compound, system, theory, remark, result
amorphous 2:2:1 indium-gallium-zinc oxide, "O atom (bonded to 2 In and 1 Ga; 3.21 Å from the defect) at interstitial H (charge -1; as a hydroxyl; nearest metals In at 2.6 Å, Ga at 2.7 Å, In at 2.8 Å, Ga at 2.8 Å and In at 2.8 Å)", LAK on r²SCAN geometries, "such values missed their lab check; a learned potential made the glass; metals trap two of the electrons, and in HSE06 such forms are almost never as stable as charge +1; includes a lasting rearrangement of the glass", ¹⁷O QCC (C_Q) 3.91 MHz
amorphous InGaZnO4 of low density (5.24 g/cm³), O atom (of those within 4 Å) whose 1s level changes most at an O vacancy (charge 0), r²SCAN with a full core hole, such values missed their lab check; a learned potential made the glass; some sites aren't minima in HSE06; some sites include a lasting rearrangement of the glass, "O K-edge absorption onset averaged over the 5 sites bonded to 1 In and 2 Ga (0.25 Mb threshold, 1 eV broadening, calibrated to the measured ZnO peak) 531.99 eV; mean O K-edge absorption onset over the 8 sites bonded to 1 In, 1 Ga and 1 Zn (cross-section threshold 0.25 Mb, 1 eV broadening, calibrated to the measured ZnO peak) 531.49 eV; center of gravity of the O K-edge absorption from 528 to 548 eV (mean of 33 sites, 1 eV broadening, energy scale calibrated to the measured ZnO peak) 538.56 eV; lowest of 33 site-resolved oxygen K-edge absorption centroids (taken from 528 to 548 eV, spectra broadened by 1 eV and calibrated to the experimental ZnO peak) 538.11 eV; spectral centre of mass of the O K-edge absorption (528 to 548 eV, 1 eV smearing, calibrated using the measured peak of ZnO, maximum among 33 sites) 538.93 eV; O K-edge NEXAFS centroid variability between sites (1 SD, n = 33) 0.23 eV"
hydroxylated (-111)-oriented monoclinic HfO2 surface with 2.3 × 10¹⁴ terminal and 2.3 × 10¹⁴ bridging OH per cm², "band of the Hf-O stretch of OH bonded to Hf (mixed with the motion of the slab's own bonds; torsion of OH bonded to Hf; one mode per cell) at the reacting site before the step O-H* + ZrCl4 → O-ZrCl3* + HCl, supercell cross-section 1.3 nm²", rev-vdW-DF2, "not checked against measurements; less sure, as it couples to atoms that were held", infrared intensity per cell for polarization perpendicular to the surface 14 km/mol
TaI5(a) → TaI4(a) + I(a) on Al-terminated Al3Ta(110) predosed to a coverage of 17.2 H atoms/nm², cell cross-section 1.4 nm^2, harmonic transition-state theory on rev-vdW-DF2, "this method missed its lab check on clean surfaces' barriers; the surface itself rearranges; it may split as it lands; the search may have missed a lower arrangement of the layer; may include a further rebuilding of the surface; may be too fast, as any rise to the separated fragments isn't counted", "log10(k_1/s⁻¹), forward step, T = 200 °C 11.8; log10(k_1/s⁻¹), forward step, T = 300 °C 11.9; log10(k_1/s⁻¹), forward step, T = 400 °C 11.9"